Computed values

compound	space group	case	method	remark	result	experimental value
InAsSe3	C2/m	H in an interstitial position (H_{i})	r2SCAN+rVV10 with HSE06 band edges	-	transition level above valence band (+1/-1) 0.60 eV; transition level below conduction band (+1/-1) 0.28 eV	-
stannous sulfide	Cmc2_1	-	r2SCAN+rVV10	-	energy above hull 7 meV/atom; cohesive energy 3.79 eV/atom; density 5.07 g/cm³; formation energy with spin-orbit coupling -0.505 eV/atom	SnS (Pnma): cohesive energy = 682 kJ/mol (heats of formation), density = 5.08 g/cm³ (288 to 298 K), formation enthalpy = -100 kJ/mol (298 K)
Nb5MoSn2	P-4m2	(001) surface, ending in Nb over Nb2Sn	r²SCAN	-	work function 3.55 eV	-
monoclinic zirconium(IV) oxide	-	H–vacancy complex (H_{i}–Vac_{Zr})	r²SCAN	the host may rearrange around v_Zr–H_i(0)	metastable transition level above valence band (0/-1) 1.00 eV	-
Li2CdSnS4	Pmn2_1	Sb at the Sn position (Sb_{Sn})	r2SCAN with HSE06 band edges	-	zero phonon line (hole capture at charge 0) 2.00 eV; relaxation energy (hole capture at charge 0) 0.63 eV; mean phonon energy (hole capture at charge 0) 37 meV; lower bound on the Huang Rhys factor (hole capture at charge 0) 17.0; classical barrier to nonradiative capture (hole capture at charge 0) 0.74 eV; emission peak if radiative (hole capture at charge 0) 1.37 eV	-
ScTiFe4(100)	F-43m	top layer half a layer of Sc, then 2 Fe	r²SCAN	-	surface energy 2.43 J/m²	-
Ba2YAg5S6(31-1)	C2/m	top layer S, then Ag	r²SCAN	-	outer atoms move out from slab middle (S) 0.04 Å	-
θ-aluminum(III) oxide	-	vacancy–Si complex (Vac_{Al}–Si_{Al})	PBE0	the host may rearrange around Si_Al–v_Al(-1)	transition level above valence band (-1/-2) 2.35 eV	-
BiTa3O9	P21/m	-	r²SCAN	-	formation energy -2.78 eV per atom	-
Mg5Se4S	Immm	neutral S vacancy, S-rich	r²SCAN	-	formation energy 4.79 eV	-
BaSr3S4	P4/mmm	(001) surface, ending in SrS over SrS and SrS, from the bulk band edges	r2SCAN+rVV10	-	ionization energy 4.86 eV	-
Cu2HgGeTe3S	Cm	(100) surface, ending in Hg over Cu2Ge	r2SCAN+rVV10	-	work function 4.51 eV	-
dilithium peroxide(20-1)	C2/m	top layer Li, then O	r²SCAN	-	outer atoms move out from slab middle (Li) -0.22 Å	-
Co4ZnSi3(11-20)	R3	top layer Si, then CoZn and, on the other side, top layer Si, then CoSi	r²SCAN	-	mean surface energy 2.30 J/m²; mean tensile surface stress averaged over directions 2.4 N/m	-
AgNO3	R3c	Sr on Ag's site	HSE06	-	transition level above valence band (+1/0) 2.98 eV; transition level below conduction band (+1/0) 0.60 eV; transition level above valence band (0/-1) 3.40 eV; transition level below conduction band (0/-1) 0.18 eV	-
AgMg2InSe4	I-42m	Ag on the Mg site (Ag_{Mg}), growth conditions most conducive to defect formation	r2SCAN+rVV10 with HSE06 band edges	-	formation energy with Fermi level in mid gap 0.49 eV	-
indium monophosphide	-	vacancy–O complex (Vac_{P}–O_{P})	HSE06	the host may rearrange around O_P–v_P(+2); shallow levels aren't counted	highest stable charge 2 e	-
inverse spinel magnesium orthostannate	Imma	H in an interstitial position (H_{i})	r2SCAN with HSE06 band edges	further charges may be stable	unpaired electrons (charge +1) 0.00; unpaired electrons (charge 0) 1	-
CdCON2H4Cl2	P-1	Eu on Cd's site	r2SCAN+rVV10 with HSE06 band edges	-	zero phonon line (electron capture at charge +1) 3.18 eV; relaxation energy (electron capture at charge +1) 0.61 eV; mean phonon energy (electron capture at charge +1) 58 meV; lower bound on the Huang Rhys factor (electron capture at charge +1) 10.4; classical barrier to nonradiative capture (electron capture at charge +1) 2.72 eV; emission peak if radiative (electron capture at charge +1) 2.57 eV	-
Sr2AuAl7	P4mm	(112) surface, ending in AuAl over Sr2Al4 and, on the other side, ending in 2 Al over Sr2Al4	r²SCAN	-	mean surface energy 0.94 J/m²; mean tensile surface stress averaged over directions 1.0 N/m	-
AcSF	P4/nmm	Mg at the Ac position (Mg_{Ac})	r2SCAN with HSE06 band edges	further charges may be stable	zero phonon line (electron capture at charge 0) 2.16 eV; relaxation energy (electron capture at charge 0) 0.94 eV; mean phonon energy (electron capture at charge 0) 25 meV; lower bound on the Huang Rhys factor (electron capture at charge 0) 38.1; classical barrier to nonradiative capture (electron capture at charge 0) 0.40 eV; emission peak if radiative (electron capture at charge 0) 1.22 eV	-
copper zinc tin sulphide	Pmn2_1	Mg at the Cu position (Mg_{Cu}), growth conditions most conducive to defect formation	r2SCAN with HSE06 band edges	further charges may be stable	formation energy with Fermi level in mid gap 0.53 eV	-
β-trisilicon tetranitride	-	O–C complex (O_{N}–C_{Si})	HSE06	-	binding energy (positive if they attract) (C_Si(0) + O_N(+1) → C_Si–O_N(+1)) 1.78 eV	-
bixbyite diindium trioxide	-	Au hopping between interstitial positions, +3 charge state	RPA+ on HSE06's orbitals	this method missed its lab check	migration barrier (in all three dimensions) 1.56 eV	-